First-principles data

When the Ag2GeTe3(010) surface (Cc) (Te termination above GeTe, from the bulk band edges) is calculated with r²SCAN+rVV10, the electron affinity is 4.87 eV.
When O_{i} in orthorhombic lanthanum indate (Pnma) (in the growth that favours it most) is calculated with r²SCAN with HSE06 band edges, the formation energy with Fermi level in mid gap is 2.59 eV.
We ran r²SCAN+rVV10 with HSE06 band edges on Pr at the Ag position in tetragonal AgGeInTe4 (#82) (remark: further charges may be stable) and found that its unpaired electrons outside 4f shells (charge +2) is 0.00 and its unpaired electrons outside 4f shells (charge +1) is 1.
When H_{i} in magnesium telluromolybdate (P21212) is calculated with r²SCAN+rVV10 with HSE06 band edges, the emission width at 300 K (hole capture at charge 0) is 0.71 eV.
We ran RPA+ on HSE06's orbitals on Be migration by the interstitial mechanism in AlAs (zinc-blende, charge +2) and found that its migration barrier (in all three dimensions) is 1.01 eV.
When the (112) surface of Hf2Pt2InSb (I-42d) (ending in 2 Hf over 2 Pt, from the bulk band edges) is calculated with HSE06, the electron affinity is 2.65 eV.
We ran r2SCAN on the TiFeRhAl(100) surface (F-43m) (a half layer of FeRh termination above TiAl) and found that its work function is 3.54 eV.
We ran HSE06 on Cl on S's site in KCuS (Pnma) and found that its transition level above valence band (+1/-1) is 2.01 eV and its transition level below conduction band (+1/-1) is 0.94 eV.
When B_{Si} in sodium silicide (C2/c) (site 8f at 0.1 0.46 0.86, in the growth that favours it most) is calculated with r²SCAN with HSE06 band edges, the formation energy with Fermi level at valence band top (charge -1) is 2.68 eV.
When O vacancy in Na2HfSi2O7 (P-1) (site 2i at 0.32 0.78 0.04) is calculated with DD-RSH-CAM, the transition level above valence band (+2/0) is 5.23 eV, the transition level below conduction band (+2/0) is 3.56 eV, the transition level above valence band (0/-1) is 7.92 eV and the transition level below conduction band (0/-1) is 0.88 eV.
When C_{N} in Ga2AlN3 (Imm2) (site 4d at 0 0.16 0.76) is calculated with r²SCAN with HSE06 band edges, the emission width at 300 K (electron capture at charge 0) is 0.50 eV.
We ran r²SCAN+rVV10 on C24H20N2O10Pb2 (P-1) and found that its exfoliation energy is 14.5 meV/Å², its exfoliation energy is 16 meV/atom and its layer ionisation energy is 6.47 eV.